Compound & Space group & Case & Method & Remark & Result \\
\hline
monoclinic Zr$_{4}$C$_{3}$ & C2/m & - & r2SCAN meta-GGA & - & shear modulus of elasticity 114 GPa; E 282 GPa \\
hexagonal CuBe$_{3}$AlO$_{5}$ & P6$_{3}$mc & - & DFT (PBEsol) & - & compression modulus 203 GPa \\
orthorhombic ZnAlSbTe & Pmn2$_{1}$ & - & r2SCAN+rVV10 & - & ε$_{static}$ (point-charge screening) 11.1 \\
orthorhombic TiIr$_{2}$ & Cmcm & - & r2SCAN meta-GGA & - & magnetic moment per atom 0.00 μB per atom \\
Pb2HfO6 & P42/mnm & - & r2SCAN meta-GGA & - & compression modulus 171 GPa \\
monoclinic Ba$_{2}$Zn(BO$_{3}$)$_{2}$ & C2/m & - & r2SCAN meta-GGA & - & donor level depth E$_{C}$ − E$_{D}$ (hydrogenic model) 62.61 meV; orbit radius of a donor electron in the hydrogenic model 8.8 Å; ε$_{static}$ (point-charge screening) 13.4 \\
tetragonal SrTe$_{2}$ & I4/mcm & elements: metals & r2SCAN+rVV10 & - & lowest antisite pair formation energy 3.63 eV \\
tetragonal CaNi$_{2}$Si$_{2}$ (103) & I4/mmm & without spin polarization & r2SCAN meta-GGA & - & vacuum work function 3.84 eV \\
monoclinic Sc$_{2}$Zr$_{4}$GeSe$_{12}$ & C2/m & - & r2SCAN meta-GGA & - & density 4.93 g/cc; ΔE vs. competing phases 36 meV per atom; cohesive energy 4.93 eV/atom \\
tetragonal FeNb$_{2}$O$_{3}$ (001) & P4/mmm & - & RPBE & - & DFT-RPBE adsorption energy E$_{ads}$ of N -0.82 eV \\
tetragonal Co$_{5}$Ge & P4/mmm & - & r2SCAN meta-GGA & - & volume per atom 11.3 Å³ per atom \\
monoclinic YV$_{6}$S$_{8}$ & P2/m & - & r2SCAN meta-GGA & - & energy of the lowest non-ferromagnetic order relative to the ferromagnetic state -151 meV per magnetic atom \\
tetragonal Ta$_{2}$WRe$_{4}$Al & I4/mmm & - & r2SCAN meta-GGA & - & magnetic moment per atom 0.00 μB per atom \\
tetragonal PbSiO$_{4}$ (100) & I4$_{1}$/amd & - & r2SCAN meta-GGA & - & specific surface energy 0.75 J m⁻² \\
ScRhGe & P-62m & - & r2SCAN meta-GGA & - & density 7.44 g/cc; ΔE vs. competing phases -64 meV per atom; cohesive energy 5.50 eV/atom; D(E$_{F}$) 0.33 per eV per atom \\
tetragonal NaAg$_{3}$Hg$_{2}$Ge$_{2}$S$_{8}$ & P$\bar{4}$ & - & r2SCAN meta-GGA & - & donor level depth E$_{C}$ − E$_{D}$ (hydrogenic model) 14.8 meV; orbit radius of a donor electron in the hydrogenic model 37.5 Å; ε$_{static}$ (point-charge screening) 13.0 \\
orthorhombic Ti$_{8}$Al$_{2}$SbN$_{4}$ & Pmm2 & - & r2SCAN meta-GGA & - & volume per atom 14.0 Å³ per atom \\
orthorhombic SrRhAl$_{4}$ & Cmcm & - & r2SCAN meta-GGA & - & density 4.21 g/cc; ΔE vs. competing phases 109 meV per atom; cohesive energy 4.10 eV/atom; D(E$_{F}$) 0.39 per eV per atom \\
Lu2Sc2C3 & I213 & - & r2SCAN+rVV10 & - & shear modulus of elasticity 54 GPa; E 138 GPa \\
ordered inverse spinel Mg$_{2}$MnO$_{4}$ & - & - & HSE06 hybrid DFT & - & computed bandgap energy 4.26 eV \\
triclinic Ag$_{2}$CuPO$_{4}$ & P1 & - & HSE06 hybrid DFT & - & volume per atom 13.4 Å³ per atom \\
wurtzite-stannite Cu$_{2}$CdSiS$_{4}$ (120) & - & - & r2SCAN meta-GGA & - & specific surface energy 0.31 J m⁻² \\
tetragonal NaGdSi$_{2}$N$_{4}$ & I$\bar{4}$ & - & r2SCAN meta-GGA & the magnetic order is undecided & magnetic moment per atom 0.88 μB per atom \\
trigonal Ba$_{3}$Nb$_{6}$Si$_{4}$O$_{26}$ & P31m & - & r2SCAN meta-GGA & - & magnetic moment per atom 0.00 μB per atom \\
rhombohedral CaHfO$_{3}$ & R$\bar{3}$ & - & DFT-LDA & - & compression modulus 150 GPa \\
orthorhombic Cs$_{2}$PdAu$_{2}$ (010) & Cmce & slab: large & r2SCAN+rVV10 & - & adsorption energy of H from the exchange-correlation functional chosen for this run 0.03 eV; E$_{ads}$ of CO (this calculation's functional) -1.05 eV; relative adsorption energy ΔE$_{ads}$(H) − ΔE$_{ads}$(CO) with the try's XC functional 1.08 eV \\
tetragonal Rb$_{2}$SrSnO$_{4}$ & I$\bar{4}$ & - & HSE06 hybrid DFT & - & computed E$_{g}$^dir 4.10 eV; density 4.13 g/cc; ΔE vs. competing phases 38 meV per atom \\
cubic Zr$_{4}$Pd$_{3}$CuPb$_{4}$ & P$\bar{4}$3m & neutral V$_\text{Zr}$, under zirconium-rich conditions & r2SCAN meta-GGA & - & formation enthalpy 1.00 eV \\
Mg2CdO3 & P-3m1 & (10-12) surface & band alignment in G0W0 (on r2SCAN's bands) & - & G0W0 ionization potential 6.55 eV; G0W0 electron affinity of the most stable surface 2.12 eV \\
tetragonal W$_{3}$Ge (001) & P4/nmm & - & the study of adsorption in HSE06 (starting from r2SCAN's structures) & - & H adsorption energy (HSE06) -0.08 eV \\
triclinic Li$_{4}$Mg$_{2}$GeSi$_{3}$Te$_{4}$S$_{8}$ & P1 & - & HSE06 hybrid DFT & - & computed E$_{g}$^dir 2.43 eV; computed band-gap energy (incl. SOC) 2.12 eV \\
monoclinic Sc$_{11}$Ni$_{8}$Bi$_{11}$ (001) & C2 & - & the study of adsorption in HSE06 (starting from r2SCAN+rVV10's structures) & - & C adsorption energy (HSE06) 2.86 eV \\